Calculated properties

Compound; System; Method; Remark; Shortest Ru–Al bond [Å]; Maximum Ru–Al bond length [Å]; Ru-Ru bond length (min) [Å]; Maximum bond distance r_max(Ru–Ru) [Å]; Ru–F(ads) bond length [Å]
bare RuAl(110); "surface Ru atom (bonded to 6 Al and 4 Ru, and to F of the adsorbate; level with the adsorbate-free surface's top heavy atom) beside intact adsorbed WF6, coverage 1.00 per nm²"; r2SCAN+rVV10; "partly dissociated, with a bond stretched by over 18%; at best metastable, as a reacted form is lower"; 2.56; 2.63; 2.93; 3.03; 2.28